DFT results

[rev-vdW-DF2] trigonal SrNF (P3̄m1): magnetic moment per atom = 0.00 μ_B/atom
[DFT-PBEsol] tetragonal intermetallic SrMg₂In₂ (I4/mmm): magnetic moment per atom = 0.00 μ_B/atom
[DFT (r2SCAN)] β-GaAlO₃: magnetic moment per atom = 0.00 μ_B/atom
[r²SCAN+rVV10] trigonal KLa₂GeCl₂ (P3̄m1): magnetic moment per atom = 0.00 μ_B/atom
[r²SCAN+rVV10] TlIn3I4 (Pmm2): magnetic moment per atom = 0.00 μ_B/atom
[DFT (r2SCAN)] tetragonal magnesium beryllium selenide MgBeSe₂ (I4̄2d): magnetic moment per atom = 0.00 μ_B/atom
[r²SCAN+rVV10] K2PdH5 (I4/mmm): magnetic moment per atom = 0.00 μ_B/atom
[DFT (LDA)] orthorhombic intermetallic Pd₃In (Pmma): magnetic moment per atom = 0.00 μ_B/atom
[r²SCAN+rVV10] hexagonal GeNb₃Te₃ (P6₃/m): magnetic moment per atom = 0.00 μ_B/atom
[DFT (r2SCAN)] LuIr2B2 (I4/mmm): magnetic moment per atom = 0.00 μ_B/atom
[DFT (r2SCAN)] orthorhombic tungsten osmium silicide WOsSi (Pnma): magnetic moment per atom = 0.00 μ_B/atom
[DFT (r2SCAN)] tetragonal MnSb₂O₄ (P4₂/mbc): magnetic moment per atom = 0.00 μ_B/atom